Compound, System, Method, Computed direct band gap [eV]
molybdenum ditelluride, "isolated sheet, two stacked monolayers, same orientation, tellurium over hollow sites", vdW-DF-cx, 1.045
molybdenum disulfide, "isolated sheet, bilayer, 180° twist, S on top of Mo", rev-vdW-DF2, 1.754